{"compound": "cubic strontium hafnium oxide (Sr₆HfO₈)", "space_group": "Fm3̄m, #225", "system": "(100) facet", "method": "r2SCAN", "surface energy [J/m²]": 0.66}
{"compound": "rhombohedral manganese tin fluoride (MnSnF₆)", "space_group": "R3̄, #148", "observed": "density = 3.99 g/cm³ (LiSbF6 type, from X-ray cell)", "method": "r2SCAN", "volumetric mass density [g/cm³]": 4.13, "E_hull (compound itself excluded from the hull) [meV per atom]": -89, "energy of cohesion [eV per atom]": 4.29}
{"compound": "tetragonal cesium telluride (Cs₅Te₃)", "space_group": "I4/m, #87", "method": "r2SCAN", "compression modulus [GPa]": 13}
{"compound": "rhombohedral ordered Bi₂Te₁.₅S₁.₅", "space_group": "R3m, #160", "method": "Boltzmann equation in r2SCAN+rVV10", "r2SCAN BTE coherent share of κ_lat at room temperature [%]": 12.00, "average frequency-normalised phonon linewidth at room temperature (Boltzmann transport, r2SCAN) [%]": 4.30, "Tr(κ_L)/3 at room temperature from DFT (r2SCAN) and the Boltzmann transport equation [W/mK]": 1.60}
{"compound": "rhombohedral ScAsO₃", "space_group": "R3m, #160", "method": "Boltzmann equation in r2SCAN", "r2SCAN BTE coherent share of κ_lat at room temperature [%]": 1.08, "κ_ph anisotropy ratio (max/min, 300 K, r2SCAN-BTE)": 1.39, "r2SCAN BTE phonon thermal conductivity κ_ph in the direction of poorest heat conduction at room temperature [W/mK]": 9.72, "average frequency-normalised phonon linewidth at room temperature (Boltzmann transport, r2SCAN) [%]": 1.95, "mean phonon thermal conductivity at room temperature calculated with the r2SCAN functional [W/mK]": 12.25}
{"compound": "monoclinic Ag₂MgSiS₄", "space_group": "Pc, #7", "system": "(230) facet", "method": "r2SCAN+rVV10", "remark": "perhaps lowered by a distortion", "surface energy [J/m²]": 0.54}
{"compound": "monoclinic GeNbTe₆", "space_group": "Pm, #6", "method": "r2SCAN+rVV10", "compression modulus [GPa]": 32}
{"compound": "orthorhombic magnesium boride (MgB₄)", "space_group": "Pnma, #62", "observed": "density = 2.495 g/cm³ (pycnometry)", "method": "r2SCAN+rVV10", "volumetric mass density [g/cm³]": 2.54, "E_hull (compound itself excluded from the hull) [meV per atom]": -1, "energy of cohesion [eV per atom]": 5.56}